compound; case; theory; remark; shortest bond from adsorbate Cl to surface N [Å]; shortest hydrogen bond (N-H···Cl, from the surface's H to the acceptor) [Å]
atomic Cl on GaN(0001) with a 3:1 mix of NH2 and NH3 on the top-layer Ga atoms; coverage of 0.95 nm⁻²; r2SCAN+rVV10; the slab has an unscreened polarization field; 2.48; 2.17